insertion WOCl4(g) + SiF2(g) → WO(SiClF2)Cl3(g) | CCSD(T)//ωB97X-D3(BJ) (remark: the same calculation in ωB97M-V missed its lab check on transition metals' reaction enthalpies) | enthalpy of reaction at 298 K -159.2 kJ/mol
gas-phase reaction Ga(iPr)Cl2 → GaHCl2 + propene | PBE0-D3(BJ) (remark: not checked against measurements) | reaction enthalpy at 298 K 121.5 kJ/mol | ΔS of reaction at T = 298 K and p = 1 bar 160 J/(mol K)
gas-phase reaction TiH(OtBu)3 → Ti(OtBu)2 + tBuOH | r2SCAN-D4//PBE0-D3(BJ) (remark: not checked against measurements) | reaction enthalpy at 298 K 304.0 kJ/mol
the gas-phase reaction Sc(OiPr)3 → Sc(OH)(OiPr)2 + propene | ωB97M-V//PBE0-D3(BJ) (remark: not checked against measurements) | reaction enthalpy at 298 K 63.8 kJ/mol | reaction Gibbs free energy at 298 K and 1 bar 10 kJ/mol | reaction Gibbs free energy at 500 K and 1 bar -29 kJ/mol | reaction Gibbs free energy at 700 K and 1 bar -68 kJ/mol
gas-phase reaction cyclo[C(CH3)CH2CH2CH2CH] → cyclo[C(CH3)CH2CH2CHCH] + H | ωB97M(2)//PBE0-D3(BJ) (remark: not checked against measurements) | reaction enthalpy at 298 K 354.3 kJ/mol
gas-phase reaction cyclo[C(CH2CH3)(SiCl3)CHCHCHCH] → EtCp + SiCl3 | r2SCAN-D4//PBE0-D3(BJ) (remark: not checked against measurements) | reaction enthalpy at 298 K 264.6 kJ/mol
gas-phase reaction Cu(hfac)(vtms) + H2O → Cu(OH)(vtms) + Hhfac, hfac: hexafluoroacetylacetonato, vtms: vinyltrimethylsilane | r2SCAN-D4//PBE0-D3(BJ) (remark: not checked against measurements) | reaction enthalpy at 298 K 128.4 kJ/mol
gas-phase reaction SiI3OH → SiI2OH + I | optB88-vdW//PBE0-D3(BJ) (remark: not checked against measurements) | reaction enthalpy at 298 K 264.7 kJ/mol
the gas-phase reaction Ta(OMe)5 + H2O → Ta(OH)(OMe)4 + MeOH | r2SCAN-D4//PBE0-D3(BJ) (remark: not checked against measurements) | reaction enthalpy at 298 K 4.7 kJ/mol
gas-phase reaction SnMe3(NHMe) → SnHMe3 + HN=CH2 | CCSD(T)//PBE0-D3(BJ) (remark: not checked against measurements) | reaction enthalpy at 298 K 101.5 kJ/mol
the gas-phase reaction SiCl3CH3 → CH3 + SiCl3 | r2SCAN+rVV10//PBE0-D3(BJ) (remark: not checked against measurements) | reaction enthalpy at 298 K 362.6 kJ/mol
the gas-phase reaction cymene → cyclo[C(C(CH2)(CH3))CHCHC(CH3)CHCH] + H2, cymene: p-cymene | r2SCAN+rVV10//PBE0-D3(BJ) (remark: not checked against measurements) | reaction enthalpy at 298 K 115.1 kJ/mol
gas-phase reaction MoI3 + NH3 → MoI2(NH2) + HI | CCSD(T)//PBE0-D3(BJ) (remark: not checked against measurements) | reaction enthalpy at 298 K 52.1 kJ/mol
gas-phase reaction SiHF3 → SiF3 + H | ωB97M-V//PBE0-D3(BJ) (remark: not checked against measurements) | reaction enthalpy at 298 K 422.1 kJ/mol
vapor-phase ligand metathesis of RuF5 with Zn(C2H5)2 giving Ru(C2H5)F4 and Zn(C2H5)F | PBE0-D3(BJ)//ωB97X-D3(BJ) (remark: not checked against measurements) | enthalpy of reaction at 298 K -237.6 kJ/mol
gas-phase reaction InH2Et → InH + C2H6 | ωB97M(2)//PBE0-D3(BJ) (remark: not checked against measurements) | reaction enthalpy at 298 K -29.9 kJ/mol